We ran LDA on a (100) slab of Ca2Sr2SiGe in Pmn21, no. 31 (thickness t = 4.9 Å) and found that its WF is 2.29 eV. We ran MS2 on a (010) slab of TiHfGe2 in Amm2, no. 38 (thickness t = 5.7 Å) and found that its WF is 4.11 eV. We ran LDA on a (100) slab of NiCoZrSi2 in I-4m2, no. 119 (thickness t = 3.7 Å) and found that its WF is 4.57 eV. When the (11-20) surface of PtPdNi2Si2 in P3m1 (3.9 Å film) is calculated with PBEsol, the WF is 4.57 eV. When the (010) surface of Fe5Co in Cmmm (8.0 Å film) is calculated with PBE, the WF is 4.82 eV. We ran LDA on a (11-20) slab of TaNbC in P3m1, no. 156 (thickness t = 7.8 Å) and found that its WF is 3.80 eV. When Bi (rhombohedral, R-3m) is measured, the work function is 4.34 eV. When the (0001) surface of rhombohedral Bi in R-3m (11.6 Å film) is calculated with PBEsol, the WF is 4.26 eV. When a nanosheet of PbGeCTe in P3m1, no. 156 (3L) is calculated with MS2 (remark: doubtful), the WF is 4.19 eV. When the (110) surface of D03 Fe3Co in Fm-3m (4.0 Å film) is calculated with r2SCAN+rVV10, the WF is 4.74 eV. When a (001) slab of HgAg2Sr in Cmcm, no. 63 (thickness t = 7.5 Å) is calculated with r²SCAN, the WF is 3.58 eV. When a (100) film of HfWNi4 (about 8 Å thick ({001} on the underlying tetragonal axes), with Pt for the outermost Ni) is calculated with SCAN, the WF is 5.24 eV. When a (100) slab of Pd2SrP2 in I4/mmm, no. 139 (thickness t = 4.2 Å) is calculated with LDA, the WF is 3.82 eV. When a (0001) slab of GaRu3 in P63/mmc, no. 194 (thickness t = 8.6 Å) is calculated with optB88-vdW, the WF is 4.97 eV. When a (010) slab of PdPtSi in C2/m, no. 12 (thickness t = 3.9 Å) is calculated with r²SCAN, the WF is 5.15 eV. When Pb substituting for Sb in a sheet of BiSbTe3 (under +3% of biaxial strain in its plane, 25% Pb) is calculated with LDA, the WF is 5.46 eV. We ran PBE on a (001) surface slab of Co2Rh (thickness ≈ 12 Å, indexed as {110} in the underlying cubic cell, Pt substituted for the outermost Co) and found that its WF is 5.25 eV.